HSE06 predicts that Ag4O5W (#63) has a volume of 21 Å3/atom. r²SCAN+rVV10 gives V2O5 (P21/m) a volumetric mass density of 3.42 g/cm3, a signed distance to the hull of all other phases (positive above) of 24 meV per atom and a cohesion energy of 5.93 eV atom⁻¹. When V2O5 (Pmmn) is measured, the density is 3.357 g/cm³ and the cohesive energy is 5.68 eV per atom (atomization enthalpy at 298 K, from measured heats, thermochemical cycle). r2SCAN predicts that a (1 1 0)-oriented Co2InTi surface (#123) has a surface energy of 1.8 J/m^2. r2SCAN predicts that Ag3RhHfO5 (Pc) has a net spin moment of 0.0 μ_B/atom.